Calculated properties

| Formula | Case | Functional | Remark | Result |
|---|---|---|---|---|
| CH$_{3}$CC adsorbed on the Ru(0001) surface precovered with 9.8 × 10^14 O atoms/cm² | supercell area of 1.02 nm² | RPBE//rev-vdW-DF2 | the same calculation in rev-vdW-DF2 missed its lab check on clean surfaces | formation energy relative to CH$_{4}$(g) and H$_{2}$(g) 4.53 eV; ΔΔE_ads vs. clean surface (positive = weaker binding) 1.29 eV |
| CH$_{3}$NH/Mo(111) adsorption system | - | r2SCAN+rVV10//rev-vdW-DF2 | the same calculation in rev-vdW-DF2 missed its lab check | E$_{form}$ (ref. CH$_{4}$(g), NH$_{3}$(g), H$_{2}$(g)) -0.35 eV |
| amorphous gallium zinc oxide (Ga:Zn = 2:1 in atomic ratio) with interstitial fluorine | site where it relaxes to a fluoride ion in the -1 charge state, d(F–Zn) = 1.97, 2.03, 2.48 Å, E$_{F}$ = E$_{C}$, μ_F = ½E(F$_{2}$) | r²SCAN | a learned potential made the glass; not checked against measurements; one site in one model | formation energy at charge -1 -3.61 eV |
| oxygen vacancy near the a-HfO$_{2}$/a-In$_{2}$O$_{3}$ interface | 0.7 Å from interface 2 in a-HfO$_{2}$, coordinated by 2 Hf and 2 In, E$_{F}$ at the a-In$_{2}$O$_{3}$ VBM, chemical potential referenced to O$_{2}$ molecules | HSE06 | one site in one model; not checked against measurements | formation energy of the defect with charge q = 0 5.06 eV |
| F on O's site in amorphous In-Zn oxide (In:Zn = 1:2) | at an O site originally bonded to Zn at 1.92 Å, Zn at 1.99 Å, Zn at 2.08 Å, In at 2.10 Å, Fermi level at the conduction band minimum, against ½F2 and ½O2 | DD-PBE0 | a learned potential made the glass; not checked against measurements; one site in one model; a lower form of another sort isn't counted | formation energy at charge +1 -0.66 eV |
| interstitial F in amorphous InGaZnO4 of low density (5.24 g/cm³) | at a site where it rests at charge -1 as a fluoride ion, with F bonded to In at 2.20 Å, In at 2.30 Å, In at 2.60 Å, Fermi level at the conduction band minimum, against ½F2 | r²SCAN | a learned potential made the glass; not checked against measurements; one site in one model | formation energy at charge -1 -3.32 eV |
| CF$_{3}$C(O)CC(O)O/Cu(111) adsorption system | - | r2SCAN+rVV10//rev-vdW-DF2 | the same calculation in rev-vdW-DF2 missed its lab check | formation energy relative to H$_{2}$O(g), CH$_{4}$(g), HF(g) and H$_{2}$(g) 8.53 eV |
| Sc(CH$_{3}$C(O)CHC(CH$_{2}$)O)* on Al/Sc-terminated Al$_{3}$Sc(111) | - | optB88-vdW//rev-vdW-DF2 | the same calculation in rev-vdW-DF2 missed its lab check | formation energy referenced to solid Sc and gas-phase CH$_{4}$, H$_{2}$O and H$_{2}$ 2.13 eV |